[PBE+D3] Mg8SiGe3 (space group Pm-3m) (remark: doubtful: it includes the strain energy of another functional's geometry): ΔH_mix relative to Mg2Ge (Fm-3m) and Mg2Si (Fm-3m) = 0.218 meV per atom